Simulation summary

CsRb2Ag3As2 (R-3m), -3% biaxial strain in the (0001) plane by hybrid DFT (HSE06) → out-of-plane strain ε⊥ for the (0001) orientation 2.538 %
RhIrBa2As2F2 (P-4m2) by PET-MAD-S 1.6 (machine-learned potential) → elastic stiffness constant C44 35.87 GPa, Poisson's ratio from the Hill-averaged bulk and shear moduli 0.297, longitudinal sound speed in the polycrystalline material 3.797 km/s, transverse sound velocity vt of the polycrystalline aggregate 2.040 km/s, θD from the mean sound velocity 247.7 K
Hf4Si2CN (P-3m1) by SevenNet-0 (machine-learned potential) → cell volume per atom 15.4 A^3/atom
SiGe5 (P21/m) by GFN1-xTB (tight binding) → cell volume per atom 23.9 A^3/atom
α-tetrathiafulvalene (C6H4S4) (P21/c), 0.5 GPa by r²SCAN+D3(BJ) (remark: doubtful) → CBM effective mass 1.26 m_e
Al2GaN2As (P3m1), biaxial ε∥ = +1.5%, (10-10) plane by N12 → density of states within about 0.4 eV of the Fermi energy 0.207 states/eV per atom
Mo5Ta2Ti (I4/mmm) by EAM (force field) → elastic stiffness constant C44 103.8 GPa, Poisson's ratio from the Hill-averaged bulk and shear moduli 0.312, longitudinal sound speed in the polycrystalline material 5.573 km/s, transverse sound velocity vt of the polycrystalline aggregate 2.916 km/s, θD from the mean sound velocity 383.0 K
Ru4UB (P6/mmm) by DFT-PBEsol → density of states within about 0.4 eV of the Fermi energy 1.442 states/eV per atom, spin polarisation in the vicinity of the Fermi level 9.23 %, max. atomic spin moment ms 1.335 Bohr magnetons
Hf3TiPt6 (Amm2), -1% biaxial strain in the (001) plane by PET-OMat-S (machine-learned potential) → strain energy Es 3.625 meV/atom, average in-plane stress (σxx + σyy)/2 (tensile > 0) -3.361 GPa
Ga2NAs (R3m), biaxial ε∥ = -0.8%, (0001) plane by DFT (LDA) → density of states within about 0.2 eV of the Fermi energy 0.129 states/eV per atom, strain energy Es 1.326 meV/atom, average in-plane stress (σxx + σyy)/2 (tensile > 0) -1.669 GPa
PbIn2C (P63/mmc) by DFT (r2SCAN) → heat of formation 0.57 eV/atom
ScAg2O4 (I41/a), -1% biaxial strain in the (001) plane by DFT-PBEsol → strain energy Es 2.135 meV/atom, average in-plane stress (σxx + σyy)/2 (tensile > 0) -2.753 GPa